First-principles data

- Cu<sub>2</sub>InAlO<sub>4</sub> (C2/m, No. 12): LDA (remark: without LO-TO splitting) highest optical phonon frequency at Γ 742 1/cm
- lanthanum lutetium oxide (LaLuO<sub>3</sub>) (P3m1, No. 156): MACE-MPA-0 (machine-learned potential) (remark: without LO-TO splitting) highest optical phonon frequency at Γ 504 1/cm
- MgCd<sub>3</sub>S<sub>2</sub>Se<sub>2</sub> (Cm, No. 8): PBEsol (remark: without LO-TO splitting) highest optical phonon frequency at Γ 313 1/cm
- CaAl<sub>2</sub>PbSi (P3m1, No. 156): PBE (remark: without LO-TO splitting) highest optical phonon frequency at Γ 322 1/cm
- BaCuGaP2 (I-4m2): PET-OMAD-S (machine-learned potential) (remark: without LO-TO splitting) highest optical phonon frequency at Γ 299 1/cm
- Zn<sub>2</sub>SeTe (P3m1, No. 156): Stillinger-Weber (force field) (remark: without LO-TO splitting) highest optical phonon frequency at Γ 314 1/cm
- In<sub>2</sub>Ga<sub>2</sub>AlAs<sub>5</sub> (R3m, No. 160): PBEsol (remark: without LO-TO splitting) highest optical phonon frequency at Γ 360 1/cm
- TiSiC<sub>2</sub> (P6<sub>3</sub>mc, No. 186): PET-OMAD-S (machine-learned potential) (remark: without LO-TO splitting) highest optical phonon frequency at Γ 784 1/cm
- HfTiGe<sub>2</sub> (Amm2, No. 38): PET-OMat-S (machine-learned potential) (remark: without LO-TO splitting) highest optical phonon frequency at Γ 282 1/cm
- SiV<sub>2</sub>MoO<sub>10</sub> (P-4, No. 81): PET-MAD-S 1.6+D3(BJ) (machine-learned potential) (remark: without LO-TO splitting) highest optical phonon frequency at Γ 1031 1/cm
- Ag<sub>2</sub>PdSn (Pmn2<sub>1</sub>, No. 31): PET-MAD-S 1.6 (machine-learned potential) (remark: without LO-TO splitting) highest optical phonon frequency at Γ 165 1/cm
- Bi2SSeTe (R3m): SevenNet-l3i5+D3(BJ) (machine-learned potential) (remark: without LO-TO splitting) highest optical phonon frequency at Γ 201 1/cm